First-principles data

CsRbSe [Pnma]
functional: r²SCAN+rVV10 shifted to the HSE06 gap
optical absorption edge at 1 μm⁻¹ (direct transitions only): 3.20 eV
computed onset energy in excess of the band gap E_g: 0.25 eV
optical absorption edge at 10 μm⁻¹ (direct transitions only): 3.91 eV
α_direct at λ = 589 nm: 0.00 per μm
photovoltaic efficiency limit of a 0.5 μm film from direct optical transitions: 2.7 %

Br6Pb4S [Cm]
functional: r²SCAN+rVV10 shifted to the HSE06 gap
optical absorption edge at 1 μm⁻¹ (direct transitions only): 3.11 eV
computed onset energy in excess of the band gap E_g: 0.24 eV
optical absorption edge at 10 μm⁻¹ (direct transitions only): 3.69 eV
α_direct at λ = 589 nm: 0.00 per μm
photovoltaic efficiency limit of a 0.5 μm film from direct optical transitions: 3.3 %